Calculated properties

One NH3 molecule in vitreous GeS₂ (at one cell's bottleneck, in a ring of 11 Ge and 11 S atoms, centred 2.4 Å from the nearest atom of the undisturbed glass, closest contact H to S 2.24 Å, at the transition state) was studied in r2SCAN+rVV10 (remark: a learned potential made the glass; the barrier is only a lower bound for its path; a lower path may be missing), where its Bader charge of the molecule equals -0.02 e, its longest bond length in the molecule equals 1.019 Å, its largest displacement of an atom of the glass equals 0.74 Å and its strain energy of the glass equals 0.43 eV.
Within RPBE//rev-vdW-DF2, the reaction MoH(Cp)* → MoH* + (Cp)* on Mo/Si-terminated tetragonal MoSi2(110) (remark: this method puts whole depositions too far uphill) is found to have a reaction energy (each species adsorbed separately) of 2.56 eV.
Within PBEsol on HSE06 geometries, vanadium (V, which isn't a vacancy) on Al's site in wurtzite AlN (P63mc) (charge 0, spin 1, about C3v symmetry, nucleus: Al with 4 N at 1.88 to 1.90 Å, 3.13 Å from the atom with the most spin, mean of 6 alike) is found to have a quadrupole coupling eQVzz/h of ²⁷Al of 1.64 MHz and a net spin on the atom (in its Voronoi cell) of 0.007 electrons.
Within HSE06 on r2SCAN geometries, a Ga atom (bonded to 4 O at 1.81 to 1.91 Å) in amorphous In-Ga-Zn oxide (In:Ga:Zn = 3:2:1) (defect-free, quenched sample 8) (remark: such values missed their lab check; a learned potential made the glass) is found to have a quadrupole coupling C_Q of ⁷¹Ga of 22.3 MHz.
Within DFT-r2SCAN, an O vacancy near the interface of amorphous ZrO2 on amorphous Al2O3 (0.9 Å into the amorphous Al2O3 from interface 1) (remark: one site in one model; a metastable level in HSE06; includes a wider rearrangement of the stack; the same calculation in HSE06 missed its lab check) is found to have a transition level above valence band of amorphous ZrO2 (+1/0) of 3.02 eV.
An In atom (bonded to 5 O; 3.27 Å from the defect) at an O vacancy holding one H (charge +1; as H on metal; the missing O was bonded to 2 In and 1 Ga; nearest metals Ga at 1.7 Å, In at 2.4 Å, In at 2.6 Å, In at 3.3 Å and In at 3.6 Å) in amorphous mixed oxide of indium, gallium and zinc in the atomic proportions 4:1:1 was studied in HSE06 on r2SCAN geometries (remark: such values missed their lab check, which had only other elements; a learned potential made the glass), where its quadrupole coupling C_Q of ¹¹⁵In equals -196 MHz.
a wurtzite Zn₀.₆₇Mg₀.₃₃O(0001) capacitor with Re(0001) electrodes under short-circuit boundary conditions (8 cation planes thick, ordered alloy with zigzag chains of the rarer cation, hcp Re strained to fit the film, single domain) was studied in PBEsol on r2SCAN+rVV10 geometries (remark: the same calculation in HSE06 missed its lab check; an interface reacted; a band edge is near the Fermi level in r2SCAN+rVV10, so carriers may spill into the film), where its electron barrier (interface that the polarization points away from) equals -0.61 eV, its electron barrier (interface that the polarization points toward) equals 0.20 eV, its hole barrier (interface that the polarization points away from) equals 2.22 eV and its hole barrier (interface that the polarization points toward) equals 1.42 eV.
The reaction Pb* + F* + SiI4(g) → PbI* + SiFI3(g) at a top Pb atom (originally bonded to 7 F) on β-PbF2(111) (1.35 nm² cell) was studied in HSE06-D3(BJ)//r2SCAN+rVV10 (remark: not checked against measurements; may include a rearrangement of the surface), where its reaction energy of the ligand's uptake equals -1.07 eV.
Within a mean-field microkinetic model on RPBE//rev-vdW-DF2 (worse than guessing on published processes), the Ni(Me-AMD)2/AlH(CH₃)₂ thermal ALD process for NiAl on Al-terminated NiAl(100) (doses: 10 Pa for 2 s then 100 Pa for 10 s, with 5 s purges, Me-amd: N,N'-dimethylacetamidinate) (remark: this model missed its lab check; growth from the precursor alone may be false; the precursor already loosens a ligand as it lands; the model has no sink for the precursor's carbon, so any that stays limits growth; saturation is unsure, as dense layers rebuild the surface; unlimited, CVD-like growth from an endless supply of gas, off the film's composition, with solid C favoured) is found to have a net Al growth per cycle (100 °C) of 0.32 atoms/nm² and a net Ni growth per cycle (100 °C) of 4.8 atoms/nm².
the gas-phase dissociative electron attachment e⁻ + NiF(iPr-amd) → NiF + iPr-amd⁻ (iPr-amd: N,N'-diisopropylacetamidinato) was studied in r2SCAN-D4//ωB97X-D3(BJ) (remark: not checked against measurements; an electronic state is unsure), where its thermochemical threshold energy at 0 K equals 2.33 eV.
Within TASK on r2SCAN geometries, hexagonal GaN (P63mc) with Pb substituting for 2.78% of the Ga atoms (1.2×10²¹ cm⁻³) (periodic array of neutral dopants, at the undoped r2SCAN lattice, no spin-orbit coupling) (remark: not checked against measurements; one dopant per cell can't show mixed charge states) is found to have a number of free carriers per dopant in the host's bands of 0.00.
Within rev-vdW-DF2//r2SCAN+rVV10, the etch step *RuO + *F → RuOF(g) (the Ru is an adatom, and takes F from the terrace) on Ru(101̄0) whose terrace holds 1.1 F atoms per nm² (0.92 nm² cell) (remark: not checked against measurements; its electronic state is in doubt; r2SCAN+rVV10's magnetism here may be an artefact) is found to have an activation barrier of 0.42 eV.
gaseous Mn(SiH3)(CO)4 (name: tetracarbonyl(silyl)manganese) was studied in ωB97M-V without VV10//ωB97X-D3(BJ) (remark: not checked against measurements), where its mean static electronic polarizability equals 18.1 Å³.
Within DFT-PBEsol, tetragonal (P42/nmc) HfO2 with Ba on 3.12% of the cation sites and Ta on 6.25% of the cation sites (stress-free, one quasi-random Hf29Ta2BaO64 cell) (remark: not checked against measurements; the tetragonal cell is distorted, and is tetragonal only on average) is found to have a shortest edge of the pseudocubic cell of 5.091 Å, a middle edge of the pseudocubic cell of 5.093 Å and a longest edge of the pseudocubic cell of 5.155 Å.
A W_Hf-Sr_Hf pair in ordered Hf₀.₅Zr₀.₅O₂ (Pc) (polar orthorhombic phase, Hf and Zr in alternate (001) planes, charge +1, spin 1/2, about C1 symmetry, nucleus: O with 2 Hf at 2.02 to 2.15 Å and 1 Zr at 2.16 Å, 4.56 Å from the atom with the most spin) was studied in PBEsol on HSE06 geometries (remark: this charge is never the stable one), where its isotropic ¹⁷O hyperfine coupling a equals -2.55 MHz, its axial ¹⁷O hyperfine coupling b (A∥ = a + 2b) equals -5.86 MHz, its quadrupole coupling eQVzz/h of ¹⁷O equals 1.12 MHz and its net spin on the atom (in its Voronoi cell) equals 0.037 electrons.
A Mg_Ga-Ca_Ga pair in wurtzite GaN (charge -1, spin 1/2, about Cs symmetry, nucleus: Ga with 4 N at 1.94 to 1.95 Å, 3.35 Å from the atom with the most spin) was studied in DD-PBE0 on HSE06 geometries (remark: the isotropic part lacks core polarization), where its isotropic ⁶⁹Ga hyperfine coupling a equals -9.46 MHz and its axial ⁶⁹Ga hyperfine coupling b (A∥ = a + 2b) equals 0.52 MHz.
Within r2SCAN+rVV10, the reaction Si-CH3 + HBr → Si-Br + CH4 of one molecule with one Si-CH3 bond in hydrogenated amorphous silicon carbide (SiC:H) with 42% H (modelled as Si40C44H60) (at one 1.89 Å bond picked as typical, with the attacked Si bonded to 3 C and 1 Si, and the leaving C to 3 H and 1 Si at angles of 107°, 107° and 119° to the bond, at the transition state) (remark: the glass is a bond-switching model; the highest of 2 saddles) is found to have a Bader charge of the attacked Si of 1.69 e, a Bader charge of the leaving C of -0.05 e, a Bader charge of the molecule's Br of -0.71 e and a Bader charge of the transferred H of -0.09 e.
gaseous Zr(vinyl)(NMe2)3 (name: tris(dimethylamido)(vinyl)zirconium) was studied in r2SCAN-D4//ωB97X-D3(BJ) (remark: not checked against measurements; the ion is at best metastable), where its adiabatic electron affinity equals 0.06 eV and its anion vertical detachment energy equals 0.52 eV.
Sn on Te's site in Bi3SbTe6 (R-3m) (an ordered alloy, on the 6c site with 3 Bi neighbours at a mean 3.07 Å) was studied in DFT-HSE06 (remark: a charge may not be stable; a further charge may be stable; this method missed its lab check), where its highest stable charge equals 4 e.
An O atom (neighbours Ga at 1.84 Å (which has 5 O), Zn at 1.95 Å (4 O), Zn at 1.98 Å (4 O), Zn at 2.28 Å (4 O)) in amorphous InGaZnO4 of low density (5.53 g/cm³) (defect-free, quenched sample 5, rearranged to a lower form, 1 eV broadening, energy scale calibrated to ZnO's measured peak) was studied in r2SCAN with half a core hole (remark: not checked against measurements; a learned potential made the glass), where its peak cross-section of the O K-edge absorption (1st of 2 peaks) equals 1.11 Mb and its peak cross-section of the O K-edge absorption (2nd of 2 peaks) equals 1.37 Mb.
An O atom (bonded to 1 In, 1 Ga and 1 Zn; 3.25 Å from the defect) at an O vacancy with one H 2.2 Å away (charge -1; as H on metal; the missing O was bonded to 3 In and 1 Ga; the metals nearest to the vacant site are Ga at 1.6 Å, In at 2.2 Å, In at 2.5 Å, In at 2.5 Å and Ga at 3.4 Å) in amorphous mixed oxide of indium, gallium and zinc in the atomic proportions 2:1:2 was studied in DFT-r2SCAN (remark: not checked against measurements; a learned potential made the glass; it may ionize in a larger cell; metals trap two of the electrons, and in HSE06 such forms are almost never as stable as charge +1; without the cell's charged background, about 0.2 eV higher per unit of positive charge; with the core hole its sign may differ), where its initial-state O 1s binding-energy shift (relative to its element's mean in the defect-free film) equals -0.18 eV and its initial-state O 1s binding-energy shift (relative to the same atom without the defect) equals 0.34 eV.
Within PBE0-D3(BJ)//ωB97X-D3(BJ), the gas-phase dissociative ionization e⁻ + Ga(SMe)3 → Ga(SMe)2 + SMe⁺ (rearranged) + 2 e⁻ (remark: not checked against measurements) is found to have a thermochemical threshold energy at 0 K of 11.28 eV.
Within rev-vdW-DF2, the reaction Ti(C6H6)* → Ti(cyclo[CCHCHCHCHCH])* + H* on Si/Ti-terminated C54-TiSi2(131) (axes a < b < c) (remark: this method missed its lab check) is found to have an activation barrier from the adsorbed reactant of 0.98 eV.
Within DFT-r2SCAN, an In atom (with a share of the trapped electrons; neighbours O at 2.10, 2.21, 2.24, 2.29 and 2.37 Å; nearest metal Ga at 3.10 Å; 2.06 Å from the defect) at an O vacancy (charge 0; the missing O was bonded to 2 In and 1 Ga; nearest metals In at 1.9 Å, In at 2.1 Å, Ga at 2.2 Å, In at 3.6 Å and In at 3.6 Å) in amorphous InGaO_x (In/Ga = 2/1) (remark: not checked against measurements; a learned potential made the glass; it may ionize in a larger cell; with the core hole its sign may differ) is found to have an initial-state In 1s binding-energy shift (relative to its element's mean in the defect-free film) of 0.58 eV and an initial-state In 1s binding-energy shift (relative to the same atom without the defect) of 0.39 eV.
Within DFT-HSE06, a Ge atom (bonded to 4 Si at 2.39 to 2.40 Å; 3.8 Å from the defect's centre; 0.7 Å into the Si0.5Ge0.5 from the interface) at a Si vacancy (charge -1; spin moment 1 μB; 3.5 Å into the Si0.5Ge0.5 from the interface) in a stack of fully strained Si₀.₅Ge₀.₅ epilayer on (001)-oriented silicon (remark: one small model of the interface) is found to have an intrinsic-atomic-orbital (IAO) charge of Ge (ground state) of -0.09 e.
Within rev-vdW-DF2, an ordered monolayer of the silanetriol C18H40O3Si (O-H* + R-Si(OH)3 → O-Si(OH)2R* + H2O, R = octadecyl) on Si(111), with one OH on each top Si atom (3.13 molecules per nm², 2 per cell) (remark: this kind of calculation missed its lab check; the silanes aren't cross-linked) is found to have a monolayer thickness (from the uncoated surface's top atom to the molecules', not counting H) of 14.9 Å.
Within a mean-field microkinetic model on rev-vdW-DF2 (worse than guessing on published processes), the Ni(acac)2–NH₃–H₂ thermal ALD process for Ni on Ni(111) (doses: 10 Pa for 2 s then 100 Pa for 10 s then 100 Pa for 10 s, with 5 s purges, acac: acetylacetonate) (remark: this model missed its lab check; may miss an oxide, with no Hubbard U; the model has no sink for the precursor's carbon, so any that stays limits growth; no growth of Ni, with solid C favoured; that may be false, as this functional puts deposition too far uphill) is found to have a net Ni growth per cycle (100 °C) of 0.00 atoms/nm².
An O atom (bonded to 4 In; 3.35 Å from the defect) at an O vacancy (charge +2; the missing O was bonded to 4 In; nearest metals In at 2.4 Å, In at 2.4 Å, In at 2.4 Å, In at 2.5 Å and In at 3.1 Å) in amorphous-phase In₂O₃ was studied in LAK on r2SCAN geometries (remark: such values missed their lab check; a learned potential made the glass), where its quadrupole coupling C_Q of ¹⁷O equals 1.96 MHz.
K on Mo's site in amorphous MoN (mean over sites) was studied in DFT-r2SCAN (remark: not checked against measurements; a learned potential made the glass), where its substitution energy (against bulk K and bulk Mo) equals 2.97 eV.
Within harmonic transition-state theory on r2SCAN+rVV10//rev-vdW-DF2, O loss from WO₂Cl₂* to give WOCl₂* and O* on the Si-terminated (112) facet of tetragonal-phase WSi₂ already covered by 12.1 O adatoms per nm² (1.24 nm² cell) (remark: the same calculation in rev-vdW-DF2 missed its lab check on clean surfaces' barriers; the barrier may be far too high, as the path may not begin at the reactant's lowest pose; the surface itself rearranges; the layer rearranges into a higher form than its reference, and a lower one may exist; may include a further rebuilding of the surface; only an estimate, as no saddle converged; may be too fast, as any rise to the separated fragments isn't counted) is found to have a log10 of the reaction probability per collision from the gas (300 °C, if the layer doesn't block it) of 0.0.
Within HSE06 (partly with r2SCAN force constants) + T-matrix and Boltzmann transport, Cl_P in zinc-blende GaP (neutral, Cl relaxed off the site, 1e20 defects/cm³) (remark: the same calculation in r2SCAN missed its lab check; rough, as an atom is too loosely held to be harmonic) is found to have a reduction of the lattice thermal conductivity at 300 K of 79 % and an added thermal resistivity at 300 K of 33 m K/kW.
Within r2SCAN+rVV10 on rescaled rev-vdW-DF2 geometries, the Hf_Ti defect 5.1 Å beneath the Si/Ti-terminated (210) surface of TiSi (axes b < c < a) (remark: the same calculation in rev-vdW-DF2 missed its lab check on pure metals) is found to have a substitution energy (Hf taken from solid Hf, Ti returned to solid Ti) of 0.08 eV.